We ran RPBE//rev-vdW-DF2 on the elementary step N(CH3)3* + O* → CH3N(CH2)CH3* + OH* on Ru(0001) and found that its transition-state energy relative to the separately adsorbed reactants is 1.70 eV.
When RuF5(ad) + Al(N(CH3)2)3(ad) → RuF4(ad) + Al(N(CH3)2)3F(ad) on RuAl(100) (Al-terminated) is calculated with optB88-vdW//rev-vdW-DF2 (remark: the same calculation in rev-vdW-DF2 missed its lab check; the saddle has no imaginary mode on a rigid slab; further bonds break past the saddle), the transition-state energy relative to the separately adsorbed reactants is 0.07 eV.
When the elementary step C2H5* + O* → C2H4* + OH* on Mo(110) is calculated with RPBE//rev-vdW-DF2, the transition-state energy relative to the separately adsorbed reactants is 1.32 eV.
When the reaction TiBr* + H* → Ti* + HBr* on Si-terminated C54-TiSi2(111) is calculated with rev-vdW-DF2 (remark: this method missed its lab check; the top lies below the separated reactants or products), the transition-state energy relative to the separately adsorbed reactants is 2.18 eV.